Simulation summary

HSE06 predicts that Cl on O's site next to a vacancy of O in α-Al2O3 (space group R-3c) (charge 0, spin 1/2, about C1 symmetry, nucleus: O with 4 Al at 1.82 to 2.04 Å, 3.31 Å from the atom with the most spin) has a ¹⁷O principal hyperfine coupling constant (smallest in magnitude) of -43.6 MHz, a ¹⁷O HFC principal value Aii (second largest in magnitude) of -43.8 MHz, a largest-magnitude principal value of the ¹⁷O hyperfine tensor of -59.1 MHz and a core contribution to the ¹⁷O Fermi contact term of 3.22 MHz.
HSE06 gives a nearest-neighbor C_O–H_i pair in m-hafnium(IV) oxide (charge 0, spin 1/2, on the O site with 3 Hf at a mean 2.08 Å, about C1 symmetry, nucleus: O with 4 Hf at 2.12 to 2.25 Å, 2.62 Å from the atom with the most spin) (remark: this charge is never the stable one) a ¹⁷O principal hyperfine coupling constant (smallest in magnitude) of -3.68 MHz, a ¹⁷O HFC principal value Aii (second largest in magnitude) of -3.80 MHz, a largest-magnitude principal value of the ¹⁷O hyperfine tensor of -15.0 MHz and a core contribution to the ¹⁷O Fermi contact term of 2.76 MHz.
HSE06 gives Ga_Si in quartz (silicon(IV) oxide) (space group P3_221, #154) (charge +1, spin 1, about C1 symmetry, nucleus: O with 2 Si at 1.60 to 1.64 Å, 2.48 Å from the atom with the most spin) (remark: HSE06, which gave the structure, may spread the hole too far) a ¹⁷O principal hyperfine coupling constant (smallest in magnitude) of 1.08 MHz, a ¹⁷O HFC principal value Aii (second largest in magnitude) of 1.16 MHz, a largest-magnitude principal value of the ¹⁷O hyperfine tensor of -28.7 MHz and a core contribution to the ¹⁷O Fermi contact term of 8.18 MHz.
HSE06 predicts that a nearest-neighbor Mg_Zn–Vac_Zn pair in zinc monoxide (ZnO) (charge -1, spin 1/2, about Cs symmetry, nucleus: O with 4 Zn at 1.96 to 1.99 Å, 3.01 Å from the atom with the most spin, mean of 2 alike) has a ¹⁷O principal hyperfine coupling constant (smallest in magnitude) of 1.42 MHz, a ¹⁷O HFC principal value Aii (second largest in magnitude) of 1.49 MHz, a largest-magnitude principal value of the ¹⁷O hyperfine tensor of -15.6 MHz and a core contribution to the ¹⁷O Fermi contact term of 4.74 MHz.